Simulation summary

Task: estimate the r²SCAN result for Y3Ge5 (P-62c).
Answer: imaginary part of the dielectric constant due to interband transitions at 0.5 eV 23, imaginary part of the dielectric constant due to interband transitions at 0.75 eV 39, imaginary part of the dielectric constant due to interband transitions at 1 eV 35, imaginary part of the dielectric constant due to interband transitions at 1.25 eV 28, imaginary part of the dielectric constant due to interband transitions at 1.5 eV 34 and imaginary part of the dielectric constant due to interband transitions at 2 eV 27

Q: What does r2SCAN+U give for MnCr2WO8 (Cmmm)?
A: The shortest Mn–O bond length is 1.87 angstrom, the shortest W–O bond length is 1.91 angstrom and the shortest Cr–O bond length is 1.92 angstrom.

Task: estimate the r²SCAN result for NiTaP (P21/m).
Answer: imaginary part of the dielectric constant due to interband transitions at 3 eV 17 and imaginary part of the dielectric constant due to interband transitions at 5 eV 9.8

Q: What does r²SCAN give for GaZn5La6 (Cmmm) (remark: metallic, and in good metals electrons carry most of the heat)?
A: The Pugh ratio (K/G) is 1.87, the longitudinal elastic wave velocity (vl) is 3.64 km/s, the vt is 2.03 km/s, the average sound velocity is 2.26 km/s, the ΘD is 226 K and the minimum lattice thermal conductivity is 0.48 W/m-K.

Task: estimate the r2SCAN+U shifted to the HSE06 gap result for NiSiO3 (C2/c).
Answer: refractive index n (λ → ∞) 1.74, clamped-ion dielectric permittivity ε(∞) 3.01, index of refraction n for 589 nm light 1.76, static electronic birefringence 0.042, birefringence at 589 nm 0.045 and Abbe value 55

Task: estimate the r2SCAN+rVV10 result for K3Y2PuS6 (C2/m).
Answer: electron effective mass m* 15.00 m0

Q: What does r²SCAN give for SnAlZr6 (P-6m2)?
A: The volume per atom is 22 Å3/atom.

Task: estimate the r2SCAN+rVV10 result for SnZnTl2Cl6 (P1).
Answer: E_hull 31 meV/atom, cohesive energy Ec 3.05 eV/atom, volumetric mass density 4.69 g/cc and E_form (SOC) -1.233 eV/atom

Q: What does r2SCAN+rVV10 give for 121Sb Mössbauer spectroscopy of NaCs2Sb (P63/mmc)?
A: The Sb Mössbauer isomer shift with respect to InSb is 0.88 mm/s, the quadrupolar coupling constant at the Sb nucleus is 1.46 mm/s, the Vzz(Sb) is -3.32 ×10²¹ V/m² and the antimony electric field gradient (EFG) asymmetry parameter is 0.00.

Task: estimate the r2SCAN shifted to the HSE06 gap result for Ca2ScTaO6 (P21/m).
Answer: refractive index n (λ → ∞) 2.01, clamped-ion dielectric permittivity ε(∞) 4.03, index of refraction n for 589 nm light 2.05, static electronic birefringence 0.022, birefringence at 589 nm 0.025 and Abbe value 35

Task: estimate the r2SCAN+rVV10 shifted to the HSE06 gap result for Hg2Cr2O8·H2O (C2/c).
Answer: refractive index along the b axis at 589 nm 2.22, principal index of refraction at λ = 589 nm with vibration direction 7° from c 2.22 and n (λ = 589 nm, E nearly ⊥ bc) 2.34

Task: estimate the r²SCAN result for MnNa4N3 (C2/c).
Answer: shortest Mn–N bond length 1.66 angstrom and shortest Na–N bond length 2.34 angstrom

Q: What does r2SCAN+U+rVV10 give for TiCl3 (P-1)?
A: The stiffness coefficient c45 is -0.1 GPa, the stiffness coefficient c46 is -1.2 GPa and the stiffness coefficient c56 is 0.0 GPa.

Task: estimate the r²SCAN result for TiTlLiF6 (P312).
Answer: Pugh ratio (K/G) 2.49, longitudinal elastic wave velocity (vl) 3.32 km/s, vt 1.70 km/s, average sound velocity 1.90 km/s, ΘD 226 K and minimum lattice thermal conductivity 0.59 W/m-K

Task: estimate the r²SCAN result for Co3ScSi7 (R-3c).
Answer: mean imaginary part of the interband dielectric function from 800 to 2500 nm 19

Task: estimate the r²SCAN result for Ni2BaSi2 (Cmcm).
Answer: Vzz(Ba) -13.7 ×10²¹ V/m², barium electric field gradient (EFG) asymmetry parameter 0.86, unsigned quadrupole coupling constant (QCC) of Ba 78.3 MHz, max. NQR freq. (Ba) 43.7 MHz, Vzz(Ni) 2.67 ×10²¹ V/m² and nickel electric field gradient (EFG) asymmetry parameter 0.20